Calculations on Al3HfPd4 (R-3m) with PBEsol yield an optical reflectance for 589 nm light of 57.21 %, a refractive index at a wavelength of 589 nm of 2.450, an optical extinction coefficient at a wavelength of 589 nm of 3.317 and an optical extinction coefficient at a wavelength of 193 nm of 1.989.

Calculations on CuPtW (I4mm) with r2SCAN yield an optical reflectance for 589 nm light of 51.44 %, a refractive index at a wavelength of 589 nm of 3.391, a refractive index at a wavelength of 193 nm of 1.433 and an optical extinction coefficient at a wavelength of 193 nm of 2.405.

With r2SCAN-L, we obtain for Ag3Nb (P4/nmm) (uniaxial strain ε = -1.5% along [001]) an optical reflectance for 589 nm light of 69.11 %, a refractive index at a wavelength of 589 nm of 2.028, an optical extinction coefficient at a wavelength of 589 nm of 4.134, a refractive index at a wavelength of 193 nm of 0.928 and an optical extinction coefficient at a wavelength of 193 nm of 1.721.

With r2SCAN+rVV10, we obtain for MnP-type AsMo an optical reflectance for 589 nm light of 46.45 %, a refractive index at a wavelength of 589 nm of 3.261, an optical extinction coefficient at a wavelength of 589 nm of 2.490, a refractive index at a wavelength of 193 nm of 2.105 and an optical extinction coefficient at a wavelength of 193 nm of 2.717.

Calculations on Ge3Hf2SiTa6 (C2) with r2SCAN yield an optical reflectance for 589 nm light of 49.79 %, a refractive index at a wavelength of 589 nm of 3.688, a refractive index at a wavelength of 193 nm of 2.569 and an optical extinction coefficient at a wavelength of 193 nm of 2.085.

With MS2, we obtain for Nb2Ni5Pd5 (Pmmm) an optical reflectance for 589 nm light of 63.37 %, a refractive index at a wavelength of 589 nm of 4.286, an optical extinction coefficient at a wavelength of 589 nm of 4.343, a refractive index at a wavelength of 193 nm of 1.023 and an optical extinction coefficient at a wavelength of 193 nm of 2.051.

With r2SCAN, we obtain for Al2Co3Ga (I4/mmm) (I4/mmm ordering, 67% unlike pairs) an optical reflectance for 589 nm light of 49.03 %, a refractive index at a wavelength of 589 nm of 2.654, an optical extinction coefficient at a wavelength of 589 nm of 2.735, a refractive index at a wavelength of 193 nm of 2.869 and an optical extinction coefficient at a wavelength of 193 nm of 2.094.

With r2SCAN, we obtain for CoCu4Ni3 (P4mm) an optical reflectance for 589 nm light of 67.69 %, a refractive index at a wavelength of 589 nm of 2.100, an optical extinction coefficient at a wavelength of 589 nm of 4.049, a refractive index at a wavelength of 193 nm of 1.173 and an optical extinction coefficient at a wavelength of 193 nm of 1.979.